Computed values

- amorphous InGaZnO4 of low density (4.75 g/cm³), Zn atom (bonded to 4 O at 1.95 to 2.00 Å), defect-free, quenched sample 5: r2SCAN with semicore states (remark: such values missed their lab check; a learned potential made the glass) ⁶⁷Zn quadrupole coupling constant (C_Q) 19.8 MHz
- a-InGaZnO (In:Ga:Zn = 5:1:6), Zn atom (with a share of the trapped electrons; neighbours O at 1.90, 1.93 and 2.05 Å; nearest metal In at 2.64 Å; 4.1 Å from the defect) at interstitial H (charge -1; as a hydroxyl; nearest metals Zn at 2.1 Å, In at 2.4 Å, Zn at 2.5 Å, Zn at 2.6 Å and Zn at 2.9 Å): HSE06 on r2SCAN geometries (remark: such values missed their lab check; a learned potential made the glass; the structure isn't a minimum in HSE06; it may ionize in a larger cell; metals trap two of the electrons, and in HSE06 such forms are almost never as stable as charge +1; includes a lasting rearrangement of the glass) ⁶⁷Zn quadrupole coupling constant (C_Q) -21.0 MHz, EFG asymmetry parameter η 0.74